Computed values

| formula | system | method | remark | dissociation energy at 0 K [eV] |
|---|---|---|---|---|
| loss of NC4H8 from gas-phase TaCl4(NC4H8)⁺ to form TaCl4⁺ | ligand: pyrrolidino | ωB97M-V//ωB97X-D3(BJ) | not checked against measurements | 2.15 |
| gas-phase CO elimination from GaF3(CO)⁻ yielding GaF3⁻ | - | ωB97M-V//ωB97X-D3(BJ) | not checked against measurements | 0.34 |
| gas-phase dissociation TiCl4(SMe2)⁻ → TiCl3(SMe2) + Cl⁻ | - | ωB97M-V//ωB97X-D3(BJ) | not checked against measurements; far from the other functionals | 2.38 |
| gas-phase dissociation ZrMe4⁻ → ZrMe3⁻ + CH3 | - | ωB97M-V//ωB97X-D3(BJ) | not checked against measurements | 2.85 |
| formation of Cl⁺ and IrOCl3 by cleavage of the rearranged molecular ion IrOCl4⁺ in the gas phase | - | ωB97M-V//ωB97X-D3(BJ) | not checked against measurements | 4.25 |
| gas-phase dissociation Se(iPr)Cl⁺ → Se(iPr)⁺ + Cl | - | ωB97M-V//ωB97X-D3(BJ) | not checked against measurements | 2.74 |
| gas-phase dissociation GeH2(PMe3)⁺ → GeH2 + PMe3⁺ | - | ωB97M-V//ωB97X-D3(BJ) | not checked against measurements | 2.33 |
| the gas-phase dissociation AsOBr2⁺ (rearranged) → AsOBr⁺ + Br | - | ωB97M-V//ωB97X-D3(BJ) | not checked against measurements | 2.23 |
| the gas-phase dissociation Mo(NH2)⁺ → Mo⁺ + NH2 | - | ωB97M-V//ωB97X-D3(BJ) | not checked against measurements | 2.92 |
| the gas-phase dissociation Ir(CO)(NH3)⁻ → Ir(CO)⁻ + NH3 | - | ωB97M-V//ωB97X-D3(BJ) | not checked against measurements; unsure, as CCSD(T) disagrees; includes a large, rough spin-orbit shift | 1.11 |
| gas-phase dissociation nBu⁺ (rearranged) → 1-C4H8⁺ + H | parent molecule: butyl radical | ωB97M-V//ωB97X-D3(BJ) | not checked against measurements | 3.74 |
| gas-phase elimination of atomic hydrogen from Rh(O)H⁺ yielding RhO⁺ | - | ωB97M-V//ωB97X-D3(BJ) | not checked against measurements | 1.94 |
| the gas-phase dissociation SnF2(OH)⁺ → SnF(OH)⁺ + F | - | ωB97M-V//ωB97X-D3(BJ) | not checked against measurements | 3.52 |
| the gas-phase dissociation RuCpMe(CO)⁻ → RuCp(CO)⁻ + CH3 | - | ωB97M-V//ωB97X-D3(BJ) | not checked against measurements | 2.71 |
| gas-phase reaction SnF4(CO)⁻ (weakly bound complex) → SnF3(CO) + F⁻ | - | ωB97M-V//ωB97X-D3(BJ) | not checked against measurements | 3.65 |
| gas-phase bond cleavage in PbH4⁻ yielding PbH3 + H⁻ | - | ωB97M-V//ωB97X-D3(BJ) | not checked against measurements; the ion is at best metastable | 1.95 |
| formation of Br⁺ and SiHI2 by cleavage of the rearranged molecular ion SiHBrI2⁺ in the gas phase | - | ωB97M-V//ωB97X-D3(BJ) | not checked against measurements | 6.11 |
| gas-phase CO elimination from RhH(CO)3⁻ yielding RhH(CO)2⁻ | - | ωB97M-V//ωB97X-D3(BJ) | not checked against measurements | 1.31 |
| the gas-phase dissociation CH2FCN⁺ → CH2FC + N⁺ | parent molecule: fluoroacetonitrile | ωB97M-V//ωB97X-D3(BJ) | not checked against measurements | 11.13 |
| gas-phase dissociation SiMe2(SiH3)⁺ → SiMe(SiH3) + CH3⁺ | - | ωB97M-V//ωB97X-D3(BJ) | not checked against measurements | 6.10 |
| the gas-phase dissociation ZrCl(OEt)⁺ → Zr(OEt)⁺ + Cl | - | ωB97M-V//ωB97X-D3(BJ) | not checked against measurements | 4.71 |
| gas-phase dissociation Nb(NtBu)F3⁻ → Nb(NtBu)F2 + F⁻ | - | ωB97M-V//ωB97X-D3(BJ) | not checked against measurements | 3.69 |
| reaction SO(OH)2⁺(g) → S(OH)2(g) + O⁺(g) | parent molecule: sulfurous acid | ωB97M-V//ωB97X-D3(BJ) | not checked against measurements | 8.38 |
| gas-phase dissociation YCl3(C2H4)⁺ (in loosely held pieces) → YCl2(C2H4) + Cl⁺ | - | ωB97M-V//ωB97X-D3(BJ) | not checked against measurements; DFT may falsely share the charge between the ion's pieces | 7.82 |
| gas-phase bond cleavage in MoHCl⁻ yielding MoH + Cl⁻ | - | ωB97M-V//ωB97X-D3(BJ) | not checked against measurements | 2.12 |
| gas-phase dissociation MoMe6⁻ → MoMe5⁻ + CH3 | - | ωB97M-V//ωB97X-D3(BJ) | not checked against measurements | 1.62 |
| gas-phase dissociation YCl2(NHMe)⁺ → YCl(NHMe)⁺ + Cl | - | ωB97M-V//ωB97X-D3(BJ) | not checked against measurements | 2.98 |
| reaction AlI3⁺(g) → AlI2(g) + I⁺(g) | - | ωB97M-V//ωB97X-D3(BJ) | not checked against measurements | 4.24 |
| the gas-phase dissociation Ru(acac)2(CO)⁺ → Ru(acac)(CO)⁺ + acac | acac: acetylacetonato | ωB97M-V//ωB97X-D3(BJ) | not checked against measurements | 3.85 |
| the gas-phase dissociation Si(allyl)F3⁺ → SiF3 + allyl⁺ | - | ωB97M-V//ωB97X-D3(BJ) | not checked against measurements | 2.22 |
| gas-phase dissociation nPr⁻ → C2H5⁻ + CH2 | parent molecule: propyl radical | ωB97M-V//ωB97X-D3(BJ) | not checked against measurements; the ion is at best metastable | 4.37 |
| the gas-phase dissociation SiMe3(NHMe)⁺ → SiMe3 + NHMe⁺ (rearranged) | - | ωB97M-V//ωB97X-D3(BJ) | not checked against measurements | 2.33 |